DFT results

We ran PBEsol+DMFT on MoInO4 (space group Cmmm) and found that its calculated band gap is 0.47 eV.
When LaRuGe (space group P4/nmm) is calculated with DFT-PBEsol, the density of states within about 0.2 eV of the Fermi level is 0.780 states/eV per atom.